compound	symmetry	system	method	remark	result
Al3 V5	I4/mmm	(100)-oriented surface, 7.3 Å film	r²SCAN+D3(BJ)-ATM	-	surface energy 2.42 J/m2
MgCd2CuO4	Cmmm	-	DFT-PBEsol	-	shear modulus (Hill average) 46.92 GPa; Young's modulus (Hill average) 126.4 GPa; highest zone-centre vibration of the computed cell 523.2 cm⁻¹; largest spin moment on one atom 0.559 μB; Poisson's ratio (Hill average) 0.347; longitudinal speed of sound in a polycrystal 5.483 km/s
Al1 Cu2 In1 Pt2 Ti2	P-4m2	neutral Cu vacancy (VCu), 32-atom cell, from the pure elements	SG4	-	formation energy 0.30 eV
Pt1 Ta1	Pmma	neutral Pt-on-Ta antisite defect (PtTa) (site 1 of 2), 24-atom cell	DFT-HSE06	-	density of states within about 0.4 eV of the Fermi level 0.457 states/eV per atom
ScGaN2	R-3m	(10-10) surface, 4.5 Å film	DFT-r2SCAN	-	electron affinity 2.82 eV
Co1 Sn1 Ti4	P4/mcc	(101)-oriented surface, 8.0 Å film	DFT-HSE06	-	work function 3.91 eV
Ge2 Hf3	P4/mbm	Mg replacing Ge (MgGe), 1 in 12	HISS	-	density of states within about 0.4 eV of the Fermi level 0.479 states/eV per atom
Ag1 Au3 Zn4	R-3m	(11-20)-oriented surface, 11.0 Å film	DFT-PBEsol	-	calculated band gap 0.00 eV
Mo2 S3 Se5 V2	P3m1	Fe replacing vanadium (Fe_{V}) (next to 6 Se), 1 in 6	SevenNet-0 (machine-learned potential)	doubtful: it includes the strain energy of another functional's geometry	substitution energy 1.31 eV
Sc4PSe2S	P2/m	neutral Se-on-S antisite, 32-atom cell	r²SCAN+SOC	-	density of states within about 0.4 eV of the Fermi level 0.452 states/eV per atom
Ir4 Nb1 Sn7	Immm	close pair	DFT-HSE06	-	density of states within about 0.4 eV of the Fermi level 0.296 states/eV per atom
CoPtCu4Al	Pm	-	DFT-HSE06	doubtful: the cell isn't fully relaxed	density of states within about 0.4 eV of the Fermi level 0.284 states/eV per atom; spin polarisation near the Fermi level -12.58 %; largest spin moment on one atom 2.407 μB; energy of mixing from Pt2Cu4Al and Co2Cu4Al in the R3m structure -54.22 meV/atom
MgZnV2O6	Amm2	-	LDA+U	-	magnetic moment 0.20 μB/atom
Bi1 Ga2 Sn2	I4/mmm	neutral Bi vacancy (VBi), 25-atom cell	DFT-r2SCAN	-	density of states within about 0.4 eV of the Fermi level 0.478 states/eV per atom
Ge1 Si11	P31m	neutral Si vacancy (VSi) (site 1 of 5), 36-atom cell	DFT-HSE06	-	calculated gap between filled and empty levels 0.000 eV
Ge2 Rh3 Zr1	P63/mmc	Si replacing Ge (SiGe), 1 in 12	DFT-HSE06	-	density of states within about 0.4 eV of the Fermi level 0.232 states/eV per atom